crystal & system & method & remark & O 1s binding energy shift in the initial-state approximation, relative to the O mean in the pristine film [eV] & defect-induced initial-state shift in the O 1s binding energy of the same atom [eV] \\
\hline
amorphous InGaZnO4 (cooled at 3 K/ps) & O atom (of a hydroxyl; neighbours In at 2.12 Å (which has 6 O), In at 2.14 Å (6 O); H at 0.980 Å; 0.98 Å from the defect) at interstitial H (charge +1; as a hydroxyl; nearest metals Ga at 2.5 Å, Ga at 2.5 Å, In at 2.7 Å, In at 2.7 Å and In at 3.0 Å) & DFT (r2SCAN) & not checked against measurements; a learned potential made the glass; without the cell's charged background, about 0.2 eV higher per unit of positive charge; with the core hole its sign may differ & 0.70 & 1.42 \\